With optB86b-vdW on r²SCAN geometries, we obtain for vacancy-assisted Cu migration in cubic CoSi2 (space group Fm-3m) (substitutional on the Si site, paired with V_Si) (remark: not checked against measurements; a structure wasn't relaxed in its final electronic state; activation energies built on it missed their lab check) a migration barrier in all three dimensions of 1.31 eV and an energy of the highest solute–vacancy exchange transition state above the lowest-energy solute–vacancy pair of 1.31 eV.

Calculations on an isolated system of one neutral manganese atom and one neutral selenium atom (lowest electronic state found, head-on collision, vs. center-of-mass energy) with scalar-relativistic Hartree-Fock (remark: not checked against measurements) yield a distance of closest approach at 1000 eV of 0.553 angstrom and a distance of closest approach at 3000 eV of 0.3872 angstrom.

With r²SCAN, we obtain for Cl_O in low-density a-InGaZnO4 (5.53 g/cm³) (first coordination shell of the O site before defect formation: Zn 2.07 Å, In 2.09 Å, In 2.15 Å, Zn 2.17 Å) (remark: a learned potential made the glass; not checked against measurements; one site in one model; in a larger cell the conduction band may take its electrons) a (1+/1-) transition level below the conduction band of -0.62 eV.

With r²SCAN with HSE06 band edges + a polaron self-interaction correction, we obtain for P_{Se} in sphalerite ZnSe (remark: may be too deep; the host's gap may be too narrow; this method missed its lab check) a (0/1-) acceptor level above the valence band of 0.55 eV and a (0/1-) acceptor level below the conduction band of 1.88 eV. Experimentally, ZnSe (F-43m) has a defect level above the valence band of 500 meV (for P, acceptor, deeper of two levels) and a defect level above the valence band of 700 meV (for P, acceptor).